According to WC, TaSbSe5 (I4mm) has a formation enthalpy of 0.12 eV per atom.
At the DFT (PBEsol) level, trigonal HfGe2SiO8 (P3) shows a formation enthalpy of -2.36 eV per atom.
According to DFT (PBE), trigonal KTlCl2 (P-3m1) has a formation enthalpy of -1.72 eV per atom.
According to DFT (PBE), WSbBi (Pmn21) has a formation enthalpy of 0.57 eV per atom.
At the DFT (PBE) level, rhombohedral Sb2MnFeO6 (R3) (remark: not the ground state) shows a formation enthalpy of -1.30 eV per atom.
According to DFT (r2SCAN), tetragonal RuIrSi4 (P4/mmm) has a formation enthalpy of -0.38 eV per atom.
At the rSCAN level, rhombohedral CdRuP2 (R3m) (remark: doubtful: it includes the strain energy of another functional's geometry) shows a formation enthalpy of 0.01 eV per atom.
At the DFT (PBEsol) level, orthorhombic RuCoNiGe6 (Imm2) shows a formation enthalpy of -0.18 eV per atom.
According to DFT (r2SCAN), In8P3As5 (Pm) (Pm order with 46% unlike pairs) has a formation enthalpy of -0.38 eV per atom.
At the SevenNet-0 (machine-learned potential) level, cubic LuTbFe4 (F-43m) shows a formation enthalpy of -0.19 eV per atom.
At the PET-MAD-S 1.6 (machine-learned potential) level, rhombohedral AlMoN2 (R-3m) shows a formation enthalpy of -0.89 eV per atom.
According to DFT (PBE), KYCd2Cl8 (Cm) (remark: doubtful: it includes the strain energy of another functional's geometry) has a formation enthalpy of -1.58 eV per atom.